PBE predicts that a (100) slab of D022 TaAl<sub>3</sub> (I4/mmm) (7.7-Å-thick slab) has a density of states within about 0.2 eV of the Fermi level of 0.524 states/eV per atom.

PBEsol+D3(BJ) predicts that a (11-20) slab of rhombohedral InGaNSb (R3m) (9.7-Å-thick slab) has a density of states within about 0.2 eV of the Fermi level of 0.123 states/eV per atom.

PBEsol predicts that the (110) surface of Ti2NbN3 (I4/mmm) (4.3 Å film) has a density of states within about 0.2 eV of the Fermi level of 0.647 states/eV per atom.

r2SCAN gives a (111) slab of face-centered cubic Co (12.2-Å-thick slab) a density of states within about 0.2 eV of the Fermi level of 0.682 states/eV per atom, a spin polarisation near the Fermi level of -61.97 % and a largest spin moment on one atom of 1.967 μB.

PBE predicts that a (100) slab of orthorhombic HfTiN (Pmn2<sub>1</sub>) (6.3-Å-thick slab) has a density of states within about 0.2 eV of the Fermi level of 1.002 states/eV per atom.

r2SCAN gives a (100) slab of monoclinic Hf<sub>4</sub>PtCd (C2/m) (5.6-Å-thick slab) a density of states within about 0.2 eV of the Fermi level of 1.916 states/eV per atom.

rev-vdW-DF2 predicts that trigonal TaNbN (P3m1) has a density of states within about 0.2 eV of the Fermi level of 0.376 states/eV per atom and a mean Fermi velocity of 6.495 10⁵ m/s.

PBEsol predicts that the (010) surface of InGaSb2 (Cm) (8.6 Å film) (remark: doubtful) has a density of states within about 0.2 eV of the Fermi level of 0.344 states/eV per atom.

rSCAN predicts that a (0001) slab of hcp Mg (10.3-Å-thick slab) (remark: doubtful: the k-mesh, or the interpolation on it, may be too coarse) has a density of states within about 0.2 eV of the Fermi level of 0.395 states/eV per atom.

PBE gives orthorhombic IrNiGe<sub>2</sub> (Pmn2<sub>1</sub>) a density of states within about 0.2 eV of the Fermi level of 0.193 states/eV per atom.

PBEsol predicts that a (001) slab of cubic Nb (Im-3m) (4.9-Å-thick slab) has a density of states within about 0.2 eV of the Fermi level of 0.922 states/eV per atom.

PBEsol predicts that monoclinic AgCu<sub>4</sub>Al<sub>5</sub> (Cm) has a density of states within about 0.2 eV of the Fermi level of 0.220 states/eV per atom.

PBEsol predicts that a (001) slab of cubic PdSi (P2<sub>1</sub>3) (7.2-Å-thick slab) has a density of states within about 0.2 eV of the Fermi level of 0.327 states/eV per atom.

PBEsol predicts that MoP (P-6m2) has a density of states within about 0.2 eV of the Fermi level of 0.392 states/eV per atom and a mean Fermi velocity of 6.202 10⁵ m/s.

LDA gives a two-dimensional crystal of monoclinic TiSnSe<sub>4</sub> (P2/m) (1L nanosheet) a density of states within about 0.2 eV of the Fermi level of 0.213 states/eV per atom.

PBEsol gives HfTaN2 (P-6m2) a density of states within about 0.2 eV of the Fermi level of 0.321 states/eV per atom and a mean Fermi velocity of 4.974 10⁵ m/s.

PBE predicts that a (110) slab of body-centered cubic Li (9.7-Å-thick slab) has a density of states within about 0.2 eV of the Fermi level of 0.515 states/eV per atom.

WC gives a (110) film of VB (about 8 Å thick) a density of states within about 0.2 eV of the Fermi level of 0.767 states/eV per atom.

PBE gives a (111) slab of CaF2-type NiSi<sub>2</sub> (6.2-Å-thick slab) a density of states within about 0.2 eV of the Fermi level of 0.429 states/eV per atom.

vdW-DF predicts that a (110) slab of rock-salt TiC (19.9-Å-thick slab) has a density of states within about 0.2 eV of the Fermi level of 0.254 states/eV per atom.

r2SCAN gives a (100) slab of orthorhombic Au<sub>2</sub>InSn (Pmn2<sub>1</sub>) (6.1-Å-thick slab) (remark: doubtful) a density of states within about 0.2 eV of the Fermi level of 0.344 states/eV per atom.

PBEsol gives a (11-20) slab of rhombohedral RuPdSi<sub>4</sub> (R-3m) (4.0-Å-thick slab) a density of states within about 0.2 eV of the Fermi level of 0.301 states/eV per atom.

r2SCAN gives FeCoNi (P3m1) a density of states within about 0.2 eV of the Fermi level of 0.947 states/eV per atom, a mean Fermi velocity of 3.052 10⁵ m/s, a spin polarisation near the Fermi level of -72.09 % and a largest spin moment on one atom of 2.821 μB.

PBE gives monoclinic Pt<sub>2</sub>Ni<sub>3</sub>Cu (P2/m) a density of states within about 0.2 eV of the Fermi level of 1.520 states/eV per atom.